CH₃CH(CH₃)OH(a) → CH₃C(CH₃)OH(a) + H(a) on Ru(0001) precovered with 1.3 hexafluoroacetylacetonato ligands/nm², 1.59 nm² cell, hfac: hexafluoroacetylacetonate by RPBE//rev-vdW-DF2 (remark: the clean surface's cell may differ in width) -> energy of the transition state less that on the clean surface, both relative to the gas -0.14 eV